[PBEsol] Pd4Cu [I4/mmm]: energy of formation = 0.0 eV/atom
[r2SCAN] Sc3Sb2Se [P-3m1, trigonal]: energy of formation = -1.3 eV/atom
[r²SCAN+U] BaBi3Fe3TiO12 [R3, rhombohedral]: energy of formation = -2.0 eV/atom
[r2SCAN] Hf2ZrSb [P4_2/mmc, tetragonal]: energy of formation = -0.4 eV/atom